First-principles data

Formula & Space group & Case & Method & Density of states within about 0.2 eV of the Fermi level [states/eV per atom] \\
\hline
CuSr2 & I4/mmm, tetragonal & (110) facet, film 8.0 angstroms in thickness & r2SCAN+D3(BJ) & 0.962 \\